Simulation summary

r2SCAN gives amorphous NiWBP (atomic ratio Ni:W:B:P = 42:35:15:8) (remark: a learned potential made the glass) a harmonic heat capacity at 500 K of 0.254 J/(g K) and a harmonic heat capacity at 600 K of 0.258 J/(g K).
r2SCAN+rVV10 gives amorphous Si–B–P–Zn–O (18 at.% Si, 8.3 at.% B, 5.9 at.% P, 2.4 at.% Zn and 65.5 at.% O) (remark: a learned potential made the glass) a material density of 2.34 g cm⁻³.
r2SCAN+rVV10 predicts that amorphous Hf–Sc–O (18.2 at.% Hf, 18.2 at.% Sc and 63.6 at.% O) (remark: a learned potential made the glass; this method failed its lab check; its conductivities tend to be low) has a κAF at 100 K of 0.420 W m⁻¹ K⁻¹, a κAF at 150 K of 0.608 W m⁻¹ K⁻¹, a κAF at 200 K of 0.748 W m⁻¹ K⁻¹, a κAF at 250 K of 0.847 W m⁻¹ K⁻¹, a κAF at 400 K of 1.00 W m⁻¹ K⁻¹ and a κAF at 500 K of 1.05 W m⁻¹ K⁻¹.
r2SCAN gives amorphous Ge–Ti–Zr–O (16.7 at.% Ge, 8.7 at.% Ti, 8 at.% Zr and 66.7 at.% O) (remark: a learned potential made the glass) a static k value of 14.636.
r2SCAN+rVV10 predicts that amorphous In–Zn–O (35.7 at.% In, 5.3 at.% Zn and 58.9 at.% O) (remark: a learned potential made the glass) has a harmonic heat capacity at 100 K of 0.171 J/(g K), a harmonic heat capacity at 150 K of 0.246 J/(g K), a harmonic heat capacity at 200 K of 0.302 J/(g K), a harmonic heat capacity at 250 K of 0.342 J/(g K), a harmonic heat capacity at room temperature of 0.370 J/(g K) and a harmonic heat capacity at 400 K of 0.405 J/(g K).
HSE06 predicts that an As dopant on an O site (AsO) in amorphous Si2N2O (site average) (remark: this method missed its lab check in oxides; a learned potential made the glass) has a vertical transition level (-1 → 0) relative to the valence band maximum of 1.15 eV and a vertical CTL (-1 → 0) depth from the CBM of 3.53 eV.
r2SCAN+rVV10 predicts that amorphous Zr90Ge5Te5 oxide (remark: a learned potential made the glass) has a harmonic heat capacity at 100 K of 0.175 J/(g K), a harmonic heat capacity at 150 K of 0.277 J/(g K), a harmonic heat capacity at 200 K of 0.356 J/(g K), a harmonic heat capacity at 250 K of 0.414 J/(g K), a harmonic heat capacity at room temperature of 0.456 J/(g K) and a harmonic heat capacity at 400 K of 0.509 J/(g K).
r2SCAN+rVV10 gives amorphous GeSbTe (atomic ratio Ge:Sb:Te = 23:47:30) (remark: a learned potential made the glass; this method failed its lab check; its conductivities tend to be low) a κAF at 100 K of 0.149 W m⁻¹ K⁻¹, a κAF at 150 K of 0.155 W m⁻¹ K⁻¹, a κAF at 200 K of 0.157 W m⁻¹ K⁻¹, a κAF at 250 K of 0.158 W m⁻¹ K⁻¹, a κAF at 400 K of 0.160 W m⁻¹ K⁻¹ and a κAF at 500 K of 0.160 W m⁻¹ K⁻¹.